Formula	Symmetry	System	Functional	Remark	Surface energy [J/m²]
tetragonal Mo2WSb4AsTe2	No. 139	(1 1 2) slab	r²SCAN+rVV10	-	1.29
tetragonal GaNi14As	No. 123	(2 0 1) slab	DFT-r2SCAN	-	2.02
triclinic Zr3Y4O12	No. 2	(1 -2 0) slab	DFT-r2SCAN	-	1.10
monoclinic Pb2Se5	No. 5	(1 0 0) slab	r²SCAN+rVV10	-	0.20
monoclinic Zn4HgTe5	No. 4	(2 0 -1) slab	r²SCAN+rVV10	-	0.35
CoNiBe2	Fm-3m	(100) surface, no spin	DFT-r2SCAN	-	2.99
monoclinic AuK2AsS4	No. 11	(2 0 -1) slab	r²SCAN+rVV10	-	0.29
tetragonal MgCu2O4	No. 141	(0 0 1) slab	r²SCAN+U	-	0.80
monoclinic TlGeTe2	No. 14	(1 1 0) slab	r²SCAN+rVV10	-	0.20
orthorhombic yttrium oxyorthogermanate	No. 62	(2 1 0) slab	DFT-r2SCAN	-	0.87
orthorhombic Zn2BaAs2	No. 62	(1 0 3) slab	r²SCAN+rVV10	may be polar	0.91
orthorhombic InIr2P	No. 59	(1 0 1) slab	DFT-r2SCAN	-	1.21